Ta on top of AlGaAs₂(110) | r2SCAN with HSE06 band edges (remark: this method failed a lab check: a barrier's change between two contacts on one III–V crystal; this method failed a lab check: a barrier's change between two nitrides or other such compounds on Si or Ge) | Schottky barrier to the conduction band: 0.84 eV | Schottky barrier to the valence band: 0.90 eV
Os on InGaP2(001) | r2SCAN with HSE06 band edges (remark: this method failed a lab check: a barrier's change between two contacts on one III–V crystal; this method failed a lab check: a barrier's change between two nitrides or other such compounds on Si or Ge) | Schottky barrier to the conduction band: 0.79 eV | Schottky barrier to the valence band: 0.95 eV
amorphous Zn₀.₁Ca₀.₉O/Si heterojunction | r2SCAN with hybrid band edges (remark: a learned potential made the glass; this method failed its lab check) | conduction band offset (barrier for electrons): 1.169 eV
AlB₂(0001)/PbCl₂(001) contact | r2SCAN+rVV10 with HSE06 band edges (remark: this method failed a lab check: a barrier's change between two metals on one substrate) | Schottky barrier to the conduction band: 2.77 eV
Bi₂Te₃ monolayer/Re(0001) interface | r2SCAN+rVV10 with HSE06 band edges (remark: this method failed a lab check: a barrier's change between two contacts, against spectra) | Schottky barrier to the conduction band: -0.914 eV | Schottky barrier to the valence band: 1.352 eV
V₅Si₃ on top of AlGaAs₂(110) | r2SCAN with HSE06 band edges (remark: this method failed its lab check) | Schottky barrier to the conduction band: 0.88 eV | Schottky barrier to the valence band: 0.86 eV
monolayer BiOI on NiAl(110) | r2SCAN+rVV10 with HSE06 band edges (remark: this method failed a lab check: a barrier's change between two contacts, against spectra) | Schottky barrier to the conduction band: -0.281 eV
amorphous Nb1O1.82N0.45 on monolayer MoSe2 | r2SCAN with hybrid band edges (remark: a learned potential made the glass; this method failed its lab check) | conduction band offset (barrier for electrons): -0.234 eV